DFT results

We ran DFT-HSE06 on rhombohedral Ni4BaO8 (No. 166) and found that its calculated band gap is 1.59 eV.
When tetragonal LuFr3F6 (No. 87) is calculated with DFT-HSE06, the calculated band gap is 7.24 eV.
When triclinic Sm(NH2SO3)3·H2O (No. 2) is calculated with DFT-HSE06 (remark: 4f levels left out), the calculated band gap is 7.07 eV.
We ran r²SCAN+U on columbite-type Ta2MnO6 and found that its calculated band gap is 2.29 eV.
We ran DFT-HSE06 on monoclinic RuLi5O5 (No. 12) and found that its calculated band gap is 2.77 eV.
When CdPo (F-43m) is calculated with r²SCAN+rVV10, the calculated band gap is 0.00 eV.
When monoclinic PtOCl3 (No. 13) is calculated with r²SCAN+rVV10, the calculated band gap is 1.19 eV.
We ran DFT-r2SCAN on monoclinic SnSi2S6 (No. 15) and found that its calculated band gap is 2.03 eV.
When tetragonal ZrHfO4 (No. 109) is calculated with DFT-HSE06, the calculated band gap is 5.93 eV.
When Na6MnS4 (P63mc) is calculated with DFT-HSE06, the calculated band gap is 3.01 eV.
When orthorhombic Cs8As2Se (No. 71) is calculated with DFT-HSE06, the calculated band gap is 1.02 eV.
When Rb3AgNp2O9 (P-3m1) is calculated with DFT-HSE06, the calculated band gap is 2.17 eV.